{"compound": "Al3Hf", "space_group": "I4/mmm, no. 139", "system": "V_AlV_Hf, D0₂₂ phase", "method": "GGA-PBEsol", "remark": "not checked against measurements", "E_bind (Al vacancy and Hf vacancy, > 0 is attractive) [eV]": 0.35}
{"compound": "substitutional N on one Te site with an adjacent Te vacancy on the opposite side of free-standing monolayer 2H-MoTe2", "method": "r2SCAN+rVV10", "remark": "not checked against measurements", "E_bind (neutral defects, > 0 is attractive) [eV]": 1.37}
{"compound": "Pd on Pt's site beside a vacancy of Se in free-standing monolayer 1T-PtSe2", "method": "rev-vdW-DF2", "remark": "not checked against measurements", "E_bind (neutral defects, > 0 is attractive) [eV]": 0.24}
{"compound": "pair of O-on-S defects facing each other across a suspended 2H-MoS2 monolayer", "method": "r2SCAN+rVV10", "remark": "not checked against measurements", "E_bind (neutral defects, > 0 is attractive) [eV]": 0.15}
{"compound": "free-standing 2H-MoSe2 monolayer with N replacing one Se atom and a neighbouring Se atom missing from the same plane", "method": "HSE", "remark": "not checked against measurements", "E_bind (neutral defects, > 0 is attractive) [eV]": 0.11}
{"compound": "neighbouring In_B + V_N pair in unsupported monolayer h-BN", "method": "rev-vdW-DF2", "remark": "depends on the cell's size; not checked against measurements", "E_bind (neutral defects, > 0 is attractive) [eV]": 4.90}
{"compound": "Cl on S's site beside a vacancy of S in the same plane in free-standing monolayer 2H-WS2", "method": "HSE", "remark": "not checked against measurements", "E_bind (neutral defects, > 0 is attractive) [eV]": 0.54}
{"compound": "PdAl", "space_group": "P213, no. 198", "system": "Pd–vacancy pair on the Al sublattice", "method": "GGA-PBEsol", "remark": "not checked against measurements", "E_bind (Al vacancy and Pd on Al's site, > 0 is attractive) [eV]": 0.26}
{"compound": "CaSi", "space_group": "Cmcm", "system": "Ca on Si's site paired with one Si vacancy", "method": "r²SCAN", "remark": "not checked against measurements; uses lower magnetic states in which it wasn't relaxed", "E_bind (Si vacancy and Ca on Si's site, > 0 is attractive) [eV]": 1.12}
{"compound": "Cu2Al3", "space_group": "P-3m1, no. 164", "system": "Al–vacancy pair on the Cu sublattice", "method": "RPBE", "remark": "not checked against measurements", "E_bind (Cu vacancy and Al on Cu's site, > 0 is attractive) [eV]": 0.17}
{"compound": "Cu3Al", "space_group": "Pmmn, no. 59", "system": "V_CuV_Al, with lattice parameters ordered a < b", "method": "RPBE", "remark": "not checked against measurements; its lowest form is 2 × Cu vacancy plus Cu on Al's site", "E_bind (2 × Cu vacancy and Cu on Al's site, > 0 is attractive) [eV]": 0.05}
{"compound": "substitutional N on one Se site with an adjacent Se vacancy on the opposite side of free-standing monolayer 2H-WSe2", "method": "HSE", "remark": "not checked against measurements", "E_bind (neutral defects, > 0 is attractive) [eV]": 0.75}
{"compound": "vacancy of S beside a vacancy of S across the layer in free-standing monolayer SnS (puckered)", "method": "r2SCAN+rVV10", "remark": "not checked against measurements", "E_bind (neutral defects, > 0 is attractive) [eV]": 0.42}
{"compound": "PdSi (palladium monosilicide)", "space_group": "Pnma, no. 62", "system": "Si–vacancy pair on the Pd sublattice", "method": "r²SCAN", "remark": "not checked against measurements", "E_bind (Pd vacancy and Si on Pd's site, > 0 is attractive) [eV]": 0.19}
{"compound": "OsAl", "space_group": "Pm-3m", "system": "Os-Al divacancy", "method": "GGA-PBEsol", "remark": "not checked against measurements; its lowest form is 2 × Os vacancy plus Os on Al's site", "E_bind (2 × Os vacancy and Os on Al's site, > 0 is attractive) [eV]": 0.87}
{"compound": "LaSi2 (lanthanum disilicide)", "space_group": "I41/amd, no. 141", "system": "V_LaV_Si", "method": "GGA-PBEsol", "remark": "not checked against measurements", "E_bind (Si vacancy and La vacancy, > 0 is attractive) [eV]": 0.00}
{"compound": "Al6Re", "space_group": "Cmcm, no. 63", "system": "Al–vacancy pair on the Re sublattice", "method": "r²SCAN", "remark": "not checked against measurements", "E_bind (Re vacancy and Al on Re's site, > 0 is attractive) [eV]": 0.07}
{"compound": "Al3Li", "space_group": "Pm-3m, no. 221", "system": "V_AlV_Li", "method": "GGA-PBEsol", "remark": "not checked against measurements; its lowest form is 2 × Li vacancy plus Li on Al's site", "E_bind (Li vacancy and Al vacancy, > 0 is attractive) [eV]": 0.00}
{"compound": "Al3Nb (niobium trialuminide)", "space_group": "I4/mmm, no. 139", "system": "Al–vacancy pair on the Nb sublattice, D0₂₂ phase", "method": "GGA-PBEsol", "remark": "not checked against measurements", "E_bind (Nb vacancy and Al on Nb's site, > 0 is attractive) [eV]": 0.13}
{"compound": "TiSi (titanium monosilicide)", "space_group": "Pnma, no. 62", "system": "Si–vacancy pair on the Ti sublattice", "method": "r²SCAN", "remark": "not checked against measurements; its lowest form is 2 × Ti vacancy plus Si interstitial; uses lower magnetic states in which it wasn't relaxed", "E_bind (2 × Ti vacancy and Si interstitial, > 0 is attractive) [eV]": 3.31}
{"compound": "Ni2Al3", "space_group": "P-3m1, no. 164", "system": "Al–vacancy pair on the Ni sublattice", "method": "r²SCAN", "remark": "not checked against measurements", "E_bind (Ni vacancy and Al on Ni's site, > 0 is attractive) [eV]": 0.16}
{"compound": "CuAl", "space_group": "C2/m, no. 12", "system": "Cu–vacancy pair on the Al sublattice, β = 125°", "method": "r²SCAN", "remark": "not checked against measurements; its lowest form is Cu vacancy plus 2 × Cu on Al's site", "E_bind (Cu vacancy and 2 × Cu on Al's site, > 0 is attractive) [eV]": -0.11}
{"compound": "CuAl2 (copper dialuminide)", "space_group": "I4/mcm, no. 140", "system": "Cu–vacancy pair on the Al sublattice", "method": "r²SCAN", "remark": "not checked against measurements", "E_bind (Al vacancy and Cu on Al's site, > 0 is attractive) [eV]": 0.10}
{"compound": "Al3Zr", "space_group": "Pm-3m", "system": "Al-Zr divacancy", "method": "r²SCAN", "remark": "not checked against measurements", "E_bind (Al vacancy and Zr vacancy, > 0 is attractive) [eV]": -0.02}